We ran RPBE//rev-vdW-DF2 on O loss from adsorbed HCHO to give CH2* and O* on β-Mo2N(001) with Mo/N termination and found that its activation barrier from the adsorbed reactant is 0.96 eV and its energy of the transition state relative to the gas-phase reactant is -0.41 eV.
When the reaction CH2N* → HCN* + H* on Rh(111) is calculated with rev-vdW-DF2 (remark: this method missed its lab check), the activation barrier from the adsorbed reactant is 0.87 eV.
We ran rev-vdW-DF2 on CH3OH* → CH2OH* + H* on ethylbenzene-precovered Ru(0001) (1.3 molecules/nm²) (1.59 nm² cell, PhEt: ethylbenzene) (remark: this method missed its lab check on clean surfaces' barriers) and found that its activation barrier from the adsorbed reactant is 0.75 eV and its reverse activation barrier from the separately adsorbed products is 1.05 eV.
When the reaction MoOI* → MoI* + O* on Si-terminated tetragonal MoSi2(112) is calculated with r2SCAN+rVV10//rev-vdW-DF2 (remark: the same calculation in rev-vdW-DF2 missed its lab check), the activation barrier from the adsorbed reactant is 1.14 eV.
We ran rev-vdW-DF2 on the elementary step Ir(C2H4)2* → Ir(C2H4)* + C2H4* on Si-terminated IrSi(011) (b < a < c setting) (remark: this method missed its lab check; only an estimate, as no saddle converged) and found that its activation barrier from the adsorbed reactant is 1.27 eV.
When the reaction SiN* → N* + Si* on Ir(111) is calculated with rev-vdW-DF2 (remark: this method missed its lab check), the activation barrier from the adsorbed reactant is 0.23 eV.
When the reaction Al(N(CH3)2)Cl2* → Al(N(CH3)2)Cl* + Cl* on Al/Rh-terminated RhAl(110) is calculated with optB88-vdW//rev-vdW-DF2 (remark: the same calculation in rev-vdW-DF2 missed its lab check), the activation barrier from the adsorbed reactant is 0.16 eV and the energy of the transition state relative to the gas-phase reactant is -2.26 eV.
We ran optB88-vdW//rev-vdW-DF2 on the reaction Me-amd* → CH3NC(CH3)NCH2* + H* on Ni(111) (Me-amd: N,N'-dimethylacetamidinate) (remark: the same calculation in rev-vdW-DF2 missed its lab check) and found that its activation barrier from the adsorbed reactant is 0.65 eV.
We ran rev-vdW-DF2 on CHC* → CH* + C* on Hf/N-terminated HfN(100) (remark: this method missed its lab check; the program warned about an electronic state) and found that its activation barrier from the adsorbed reactant is 2.65 eV.
When the reaction Cu(acac)* → Cu* + acac* on Al-terminated θ-CuAl2(001) (acac: acetylacetonate) is calculated with rev-vdW-DF2 (remark: this method missed its lab check; the surface itself rearranges; the saddle has no imaginary mode on a rigid slab), the activation barrier from the adsorbed reactant is 0.25 eV.
When the H2_ad → 2 H_ad step on the Si-terminated (112) slab of tetragonal WSi2 is calculated with r2SCAN+rVV10//rev-vdW-DF2 (remark: the same calculation in rev-vdW-DF2 missed its lab check), the activation barrier from the adsorbed reactant is 0.60 eV and the energy of the transition state relative to the gas-phase reactant is 0.55 eV.
When the dissociation of SiHOCH(CH2N(CH3)2)(CH3)* into dmap* and SiH* on the Ni-terminated δ-Ni2Si(100) surface (axes b < a < c) (dmap: 1-dimethylamino-2-propoxide) is calculated with r2SCAN+rVV10//rev-vdW-DF2 (remark: the same calculation in rev-vdW-DF2 missed its lab check), the activation barrier from the adsorbed reactant is 0.75 eV.
We ran r2SCAN+rVV10//rev-vdW-DF2 on the reaction Ni(CH3CH(CH3)NC(CH3)NC(CH3)CH3)(iPr-amd)* → Ni(iPr-amd)* + CH3CH(CH3)NC(CH3)NC(CH3)CH3* on Al/Ni-terminated NiAl(110) (iPr-amd: N,N'-diisopropylacetamidinate) (remark: the same calculation in rev-vdW-DF2 missed its lab check) and found that its activation barrier from the adsorbed reactant is 1.06 eV.
We ran rev-vdW-DF2 on the splitting of surface-bound Ta(NH2)(HF) into surface-bound Ta(NH2) and HF on the nitrogen-terminated (10-11) face of the epsilon phase of TaN (remark: this method missed its lab check; freeing the products takes more than this barrier; a reactant or product has no intact minimum) and found that its activation barrier from the adsorbed reactant is 0.21 eV.
When the HI(a) → H(a) + I(a) dissociation step on the Al/Co-terminated CoAl(110) facet is calculated with optB88-vdW//rev-vdW-DF2 (remark: the same calculation in rev-vdW-DF2 missed its lab check; the saddle is mainly another motion than the bond's breaking), the activation barrier from the adsorbed reactant is 0.04 eV and the energy of the transition state relative to the gas-phase reactant is -0.59 eV.
We ran r2SCAN+rVV10//rev-vdW-DF2 on CH3CHCH* → CH2CHCH* + H* on the Si/Ti-terminated C54-TiSi2(131) surface (lattice parameters a < b < c) (remark: the same calculation in rev-vdW-DF2 missed its lab check) and found that its activation barrier from the adsorbed reactant is 0.33 eV.
When Mo(cyclo-CCHCHCHCH)(CO)2(NO)* → Mo(CO)2(NO)* + cyclo-CCHCHCHCH* on Mo(110) is calculated with RPBE//rev-vdW-DF2 (remark: a ligand is bound by another atom than usual; the barrier may be far too high, as the path may not begin at the reactant's lowest pose; DFT didn't follow the whole path), the activation barrier from the adsorbed reactant is 2.25 eV.
We ran r2SCAN+rVV10//rev-vdW-DF2 on HN(CH3)2(a) → N(CH3)2(a) + H(a) on the Si-terminated (111) face of NiSi2 (remark: the same calculation in rev-vdW-DF2 missed its lab check) and found that its activation barrier from the adsorbed reactant is 1.16 eV and its energy of the transition state relative to the gas-phase reactant is -0.19 eV.
We ran RPBE//rev-vdW-DF2 on the reaction Si2H6* → 2 SiH3* on Sc/Si-terminated ScSi(010) (axes c < a < b) (remark: the barrier may be too low, as DFT didn't follow the whole path; an earlier saddle may be higher; the saddle is mainly another motion than the bond's breaking) and found that its activation barrier from the adsorbed reactant is 0.45 eV and its energy of the transition state relative to the gas-phase reactant is -0.51 eV.
When AlBr2(a) → AlBr(a) + Br(a) on the Al-terminated (110) face of Al3Ta is calculated with rev-vdW-DF2 (remark: this method missed its lab check), the activation barrier from the adsorbed reactant is 0.62 eV.
When CH3NCH2(a) → CH3NCH(a) + H(a) on the Si-terminated (110) face of Mo3Si is calculated with RPBE//rev-vdW-DF2, the activation barrier from the adsorbed reactant is 0.74 eV and the energy of the transition state relative to the gas-phase reactant is 0.06 eV.
When the reaction cyclo[C(CH2CH3)(Si)CHCHCHCH]* → (EtCp)* + Si* on Ni/Si-terminated NiSi(111) is calculated with r2SCAN+rVV10//rev-vdW-DF2 (remark: the same calculation in rev-vdW-DF2 missed its lab check), the activation barrier from the adsorbed reactant is 0.40 eV.
When CNH2* → CNH* + H* on Co(0001) is calculated with rev-vdW-DF2 (remark: this method missed its lab check), the activation barrier from the adsorbed reactant is 1.20 eV.
When the reaction cyclo[CCCHCHCH]* → CHCHCCCH* on Co/Si-terminated CoSi(100) is calculated with optB88-vdW//rev-vdW-DF2 (remark: the same calculation in rev-vdW-DF2 missed its lab check; the saddle has no imaginary mode on a rigid slab), the activation barrier from the adsorbed reactant is 1.31 eV.